At the r2SCAN+rVV10 level, ZrO$_2$:Ho (Pca2₁, 18.8% cation-site substitution, 4.69% of O sites vacant for charge balance) (unstressed, one Zr$_{26}$Ho$_6$O$_{61}$ special quasi-random structure, single-domain, long axis labelled 1, positive 3 along the polarization relative to the fluorite parent phase) (remark: not checked against measurements; the polar phase is strongly distorted; a more distorted form of the stress-free polar phase is lower) shows a stiffness tensor element c$_{11}$ of 308 GPa, a stiffness tensor element c$_{22}$ of 380 GPa, a stiffness tensor element c$_{33}$ of 381 GPa, a stiffness tensor element c$_{23}$ of 132 GPa, a stiffness tensor element c$_{13}$ of 103 GPa and a stiffness tensor element c$_{12}$ of 127 GPa. At the GGA-PBEsol level, wurtzite-type GaN with strontium substituted on 25% and silicon on 25% of the cation sites (σ = 0, monodomain, single SQS configuration, Ga$_{24}$Sr$_{12}$Si$_{12}$N$_{48}$) (remark: not checked against measurements) shows a stiffness tensor element c$_{11}$ of 205 GPa, a stiffness tensor element c$_{12}$ of 102 GPa, a stiffness tensor element c$_{13}$ of 81 GPa, a stiffness tensor element c$_{33}$ of 241 GPa and a stiffness tensor element c$_{44}$ of 63 GPa. According to GGA-PBEsol, Pca2₁ ZrO$_2$ with Ba on 3.12% and W on 3.12% of the cation sites (unstressed, one Zr$_{30}$BaWO$_{64}$ special quasi-random structure, single-domain, long axis labelled 1, positive 3 along the polarization relative to the fluorite parent phase) (remark: not checked against measurements) has a stiffness tensor element c$_{11}$ of 305 GPa, a stiffness tensor element c$_{22}$ of 350 GPa, a stiffness tensor element c$_{33}$ of 328 GPa, a stiffness tensor element c$_{23}$ of 124 GPa, a stiffness tensor element c$_{13}$ of 93 GPa and a stiffness tensor element c$_{12}$ of 126 GPa. According to LDA, polar orthorhombic (Pca21) Hf0.5Zr0.5O2 with Gd on 12.5% of the cation sites and F on 6.25% of the anion sites (stress-free, one quasi-random Hf14Zr14Gd4O60F4 cell, single domain, axis 1 the long one and 3 along the polarization as counted from fluorite) (remark: not checked against measurements) has a stiffness tensor element c$_{11}$ of 385 GPa, a stiffness tensor element c$_{22}$ of 380 GPa, a stiffness tensor element c$_{33}$ of 366 GPa, a stiffness tensor element c$_{23}$ of 138 GPa, a stiffness tensor element c$_{13}$ of 132 GPa and a stiffness tensor element c$_{12}$ of 162 GPa. At the LDA level, Pca2₁ HfO$_2$ with Si on 3.12% and Ce on 3.12% of the cation sites (unstressed, one Hf$_{30}$SiCeO$_{64}$ special quasi-random structure, single-domain, long axis labelled 1, positive 3 along the polarization relative to the fluorite parent phase) (remark: not checked against measurements) shows a stiffness tensor element c$_{11}$ of 387 GPa, a stiffness tensor element c$_{22}$ of 406 GPa, a stiffness tensor element c$_{33}$ of 397 GPa, a stiffness tensor element c$_{23}$ of 143 GPa, a stiffness tensor element c$_{13}$ of 128 GPa and a stiffness tensor element c$_{12}$ of 157 GPa. At the r²SCAN level, polar orthorhombic (Pca21) Hf0.5Zr0.5O2 with Sc on 12.5% of the cation sites and Mo on 6.25% of the cation sites (stress-free, one quasi-random Hf13Zr13Sc4Mo2O64 cell, single domain, axis 1 the long one and 3 along the polarization as counted from fluorite) (remark: not checked against measurements) shows a stiffness tensor element c$_{11}$ of 283 GPa, a stiffness tensor element c$_{22}$ of 360 GPa, a stiffness tensor element c$_{33}$ of 365 GPa, a stiffness tensor element c$_{23}$ of 111 GPa, a stiffness tensor element c$_{13}$ of 72 GPa and a stiffness tensor element c$_{12}$ of 101 GPa. At the r²SCAN level, Cd-doped wurtzite ZnO with Cd on 8.33% of cation sites ((0001) layer biaxially strained by +3%, one quasi-random Zn$_{44}$Cd$_4$O$_{48}$ structure, one polar domain) (remark: not checked against measurements) shows a stiffness tensor element c$_{11}$ of 192 GPa, a stiffness tensor element c$_{12}$ of 110 GPa, a stiffness tensor element c$_{13}$ of 101 GPa, a stiffness tensor element c$_{33}$ of 149 GPa and a stiffness tensor element c$_{44}$ of 42 GPa. According to HSE, Pca2₁ ZrO$_2$ with Ba on 6.25% and Ta on 12.5% of the cation sites (unstressed, one Zr$_{26}$Ta$_4$Ba$_2$O$_{64}$ special quasi-random structure, single-domain, long axis labelled 1, positive 3 along the polarization relative to the fluorite parent phase) (remark: not checked against measurements) has a stiffness tensor element c$_{11}$ of 188 GPa, a stiffness tensor element c$_{22}$ of 320 GPa, a stiffness tensor element c$_{33}$ of 292 GPa, a stiffness tensor element c$_{23}$ of 87 GPa, a stiffness tensor element c$_{13}$ of 29 GPa and a stiffness tensor element c$_{12}$ of 62 GPa. At the r2SCAN+rVV10 level, w-AlN with 25% of the cation sites occupied by Mg and 25% by Hf (dopants filling adjacent c-planes in sequence) (relaxed lattice, Al$_{24}$Mg$_{12}$Hf$_{12}$N$_{48}$ simulation cell, single ferroelectric domain) (remark: not checked against measurements) shows a stiffness tensor element c$_{11}$ of 279 GPa, a stiffness tensor element c$_{12}$ of 113 GPa, a stiffness tensor element c$_{13}$ of 119 GPa, a stiffness tensor element c$_{33}$ of 242 GPa and a stiffness tensor element c$_{44}$ of 67 GPa. At the HSE level, polar orthorhombic (Pca21) HfO2 with Y on 9.38% of the cation sites and V on 9.38% of the cation sites (stress-free, one quasi-random Hf26Y3V3O64 cell, single domain, axis 1 the long one and 3 along the polarization as counted from fluorite) (remark: not checked against measurements; the polar phase is strongly distorted) shows a stiffness tensor element c$_{11}$ of 179 GPa, a stiffness tensor element c$_{22}$ of 334 GPa, a stiffness tensor element c$_{33}$ of 345 GPa, a stiffness tensor element c$_{23}$ of 114 GPa, a stiffness tensor element c$_{13}$ of 39 GPa and a stiffness tensor element c$_{12}$ of 68 GPa. At the r2SCAN+rVV10 level, Pca2₁ HfO$_2$ with Sr on 3.12% and Ta on 6.25% of the cation sites (unstressed, one Hf$_{29}$Ta$_2$SrO$_{64}$ special quasi-random structure, single-domain, long axis labelled 1, positive 3 along the polarization relative to the fluorite parent phase) (remark: not checked against measurements) shows a stiffness tensor element c$_{11}$ of 391 GPa, a stiffness tensor element c$_{22}$ of 404 GPa, a stiffness tensor element c$_{33}$ of 388 GPa, a stiffness tensor element c$_{23}$ of 132 GPa, a stiffness tensor element c$_{13}$ of 116 GPa and a stiffness tensor element c$_{12}$ of 153 GPa. According to GGA-PBEsol, polar orthorhombic (Pca21) ZrO2 with Eu on 12.5% of the cation sites and compensating vacancies on 3.12% of the O sites (stress-free, one quasi-random Zr28Eu4O62 cell, single domain, axis 1 the long one and 3 along the polarization as counted from fluorite) (remark: not checked against measurements; a more distorted form of the stress-free polar phase is lower) has a stiffness tensor element c$_{11}$ of 319 GPa, a stiffness tensor element c$_{22}$ of 346 GPa, a stiffness tensor element c$_{33}$ of 360 GPa, a stiffness tensor element c$_{23}$ of 132 GPa, a stiffness tensor element c$_{13}$ of 119 GPa and a stiffness tensor element c$_{12}$ of 137 GPa. At the LDA level, wurtzite GaN doped with Ca on 18.8% of cation sites and charge-compensated by vacancies on 6.25% of the N sites (σ = 0, monodomain, single SQS configuration, Ga$_{39}$Ca$_9$N$_{45}$) (remark: not checked against measurements; the gap is narrow, which makes responses unsure) shows a stiffness tensor element c$_{11}$ of 236 GPa, a stiffness tensor element c$_{12}$ of 107 GPa, a stiffness tensor element c$_{13}$ of 87 GPa, a stiffness tensor element c$_{33}$ of 240 GPa and a stiffness tensor element c$_{44}$ of 63 GPa. According to r2SCAN+rVV10, polar Pca2₁ ZrO$_2$ with cation-site Al and anion-site H fractions of 3.12% and 1.56% respectively (unstressed, one Zr$_{31}$AlO$_{63}$H special quasi-random structure, single-domain, long axis labelled 1, positive 3 along the polarization relative to the fluorite parent phase) (remark: not checked against measurements) has a stiffness tensor element c$_{11}$ of 361 GPa, a stiffness tensor element c$_{22}$ of 379 GPa, a stiffness tensor element c$_{33}$ of 366 GPa, a stiffness tensor element c$_{23}$ of 124 GPa, a stiffness tensor element c$_{13}$ of 107 GPa and a stiffness tensor element c$_{12}$ of 140 GPa. According to r²SCAN, HfO$_2$:Ho (Pca2₁, 18.8% cation-site substitution, 4.69% of O sites vacant for charge balance) (unstressed, one Hf$_{26}$Ho$_6$O$_{61}$ special quasi-random structure, single-domain, long axis labelled 1, positive 3 along the polarization relative to the fluorite parent phase) (remark: not checked against measurements; the polar phase is strongly distorted) has a stiffness tensor element c$_{11}$ of 341 GPa, a stiffness tensor element c$_{22}$ of 400 GPa, a stiffness tensor element c$_{33}$ of 399 GPa, a stiffness tensor element c$_{23}$ of 133 GPa, a stiffness tensor element c$_{13}$ of 112 GPa and a stiffness tensor element c$_{12}$ of 124 GPa. At the r2SCAN+rVV10 level, Hf$_{0.75}$Zr$_{0.25}$O$_2$ (Pca2₁) doped with Si at 6.25% of the cation sublattice (unstressed, one Hf$_{23}$Zr$_7$Si$_2$O$_{64}$ special quasi-random structure, single-domain, long axis labelled 1, positive 3 along the polarization relative to the fluorite parent phase) (remark: not checked against measurements) shows a stiffness tensor element c$_{11}$ of 299 GPa, a stiffness tensor element c$_{22}$ of 392 GPa, a stiffness tensor element c$_{33}$ of 379 GPa, a stiffness tensor element c$_{23}$ of 138 GPa, a stiffness tensor element c$_{13}$ of 82 GPa and a stiffness tensor element c$_{12}$ of 127 GPa.